DFT results

We ran HSE06 on the point defect C_N (q = 0) (site 5 of 5) in NbTi5CN5 (P3m1, no. 156) (vs. pure elements, 48 atoms/cell) (remark: doubtful: it includes the strain energy of another functional's geometry) and found that its defect formation energy is 1.16 eV. When the point defect V_N (q = 0) (site 1 of 4) in AlGaZn3N4 (Cc, no. 9) (vs. pure elements, 36 atoms/cell) is calculated with SevenNet-l3i5+D3(BJ) (machine-learned potential), the defect formation energy is 2.50 eV. When the point defect V_Cu (q = 0) (site 2 of 3) in ZnCu4Ca2Ge3 (P-4m2, no. 115) (vs. pure elements, 30 atoms/cell) is calculated with PBEsol, the defect formation energy is 0.96 eV. We ran r2SCAN+rVV10 on the point defect V_Zr (q = 0) (next to 6 S) in Zr2Hf3S6Se4 (P3m1, no. 156) (vs. pure elements, 45 atoms/cell) (remark: doubtful: it includes the strain energy of another functional's geometry) and found that its defect formation energy is 7.77 eV.